compound, case, method, remark, result
amorphous InGaZnO4 with 6.9 OH groups/nm², "B atom (in BCl; bonded to Cl, and to 2 O of the surface) of the adsorbed product of the step O-H* + O-BCl2* → (O)2BCl* + HCl (earlier: BCl3 binds at O-H and loses Cl as HCl), surface coverage 0.86 nm⁻²", r²SCAN on r²SCAN+rVV10 geometries, "one small patch, and a learned potential made the glass; the surface is metastable, as it has a lower form; the product may have lower forms", "Q_Bader of B (ground state) 2.26 e; Bader atomic charge q(B) in the core-hole final state, hole charge counted 1.65 e; extra electrons in the adsorbate's Bader volumes with the core hole relative to the ground state (overestimate of charge transfer) 0.96"
non-crystalline HfO2 layer over a non-crystalline Al2O3 underlayer, O atom (bonded to 2 Al at 1.78 to 1.79 Å and 1 Hf at 2.04 Å; 3.3 Å from the defect's centre; 1.0 Å into the amorphous Al2O3 from the interface) at interstitial H (charge +1; 0.6 Å into the amorphous HfO2 from the interface) in a stack, HSE06 ΔSCF, atoms' shifts narrowly missed their lab check; one small model of the interface; includes a wider rearrangement of the stack, O 1s BE shift vs. the same atom without the defect 0.15 eV
"β-Si3N4(0001) (NH2: 6.0 nm⁻², NH: 6.0 nm⁻²)", "etch step (*N)2(*NH)Si(OH) + H2O(g) + NH3(g) → (*N)2Si(OH)2···*NH2 + NH3(g) (H2O adding across the Si-N back bond (to *NH), with NH3 as the proton's relay), cell area 1.50 nm²", rev-vdW-DF2//r²SCAN+rVV10, not checked against measurements, "total adsorption energy of the two co-adsorbed reactants (negative for exothermic adsorption) -0.91 eV; overall reaction energy (isolated reactants to isolated products) 1.17 eV; energy of reaction for the most favourable site examined, with reactants and products at infinite separation 0.98 eV; energy change on forming the adsorbed products from the separated reactants 0.75 eV"
reaction Ir(MeCp)(cod)* + O* → Ir(cyclo[CCH2CH2CHCHCH2CH2CH])(MeCp)* + OH* on Ir(111), "cod: 1,5-cyclooctadiene", harmonic transition-state theory on RPBE//rev-vdW-DF2, "an adsorbate's ring lies on the surface, and has nearly left its metal; a lower path, on which other bonds change too, may exist", "log10(k_rev/s⁻¹) at 300 °C, per site at unit coverages -5.1"